Crystal	System	Method	Remark	O 1s binding energy shift without final-state effects, relative to the O average in the defect-free film [eV]	Initial-state ΔBE(O 1s) vs. the same atom without the defect [eV]
low-density a-InGaZnO4 model with ρ = 5.24 g·cm⁻³	O atom (bonded to 2 In and 1 Ga; 3.88 Å from the defect) at interstitial H (charge +1; as a hydroxyl; nearest metals Zn at 2.4 Å, In at 2.6 Å, Zn at 2.6 Å, Zn at 2.8 Å and In at 2.9 Å)	r2SCAN meta-GGA	not checked against measurements; a learned potential made the glass; without the cell's charged background, about 0.2 eV higher per unit of positive charge; with the core hole its sign may differ	0.31	0.29
amorphous InGaO_x (In/Ga = 3/1)	O atom (bonded to 1 In and 2 Ga; 1.71 Å from the defect) at interstitial H (charge +1; as a hydroxyl; nearest metals In at 2.5 Å, In at 2.7 Å, In at 2.7 Å, Ga at 2.8 Å and Ga at 2.9 Å)	r2SCAN meta-GGA	not checked against measurements; a learned potential made the glass; includes a lasting rearrangement of the glass; without the cell's charged background, about 0.2 eV higher per unit of positive charge; with the core hole its sign may differ	-0.01	0.26